{"compound": "ordered Ge0.1Sn0.9", "space_group": "R3m, rhombohedral", "method": "GFN1-xTB (tight binding)", "lowest zone-center optical phonon frequency (negative if imaginary) [cm-1]": 23.22}